Simulation summary

With r2SCAN, we obtain for RbAcCuO3 (C2/m) an effective mass of electrons of 1.60 m_e.

With r2SCAN+U+rVV10, we obtain for RbTl2WCl8 (P2/m) a total magnetic moment per atom of 0.00 Bohr magnetons per atom.

With r2SCAN+U, we obtain for FeTaO4 (Cmmm) a total magnetic moment per atom of 0.00 Bohr magnetons per atom.

Calculations on Rh2As (Fm-3m) with r2SCAN yield a Bader volume averaged over Rh sites of 16.4 Å3 and a Bader volume averaged over As sites of 13.3 Å3.